Simulation summary

compound  space group  case  method  remark  quadrupole coupling constant CQ(²⁷Al) [MHz]  Voronoi spin population of the atom [electrons]
α-aluminium oxide  -  As_Al defect, charge -3, spin 1/2, about C1 symmetry, nucleus: Al with 6 O at 1.83 to 1.98 Å, 4.56 Å from the atom with the most spin  DD-PBE0 on HSE06 geometries  this charge is never the stable one  -3.10  0.006
wurtzite AlN  P63mc  C on Al's site, charge 0, spin 1/2, about Cs symmetry, nucleus: Al with 4 N at 1.85 to 1.99 Å, 3.06 Å from the atom with the most spin, mean of 2 alike  DD-PBE0 on HSE06 geometries  -  7.05  0.012